SiO₂ (amorphous, dried, strained and exposed Si, free OH: 1.4/nm²), surface O atom (bonded to H and Si; donating an H bond to O; 0.8 Å below the adsorbate-free surface's top heavy atom) beside reacted MeSO3H (split into CH3O3S (on Si) and H (on O)), coverage 0.69 per nm² by r2SCAN ΔSCF on r2SCAN+rVV10 geometries (remark: its lab check passed, but had no case like this; one small patch, and a learned potential made the glass; the surface is metastable, as it has a lower form; other products may be lower) => O 1s XPS peak position on a binding-energy scale zeroed at the adsorbate-free surface's vacuum level and calibrated with one measured line 538.13 eV, E_B(O 1s) − E_B(substrate O 1s) -0.04 eV, O 1s initial-state shift vs. the substrate line -0.49 eV, O 1s final-state shift vs. the substrate line 0.45 eV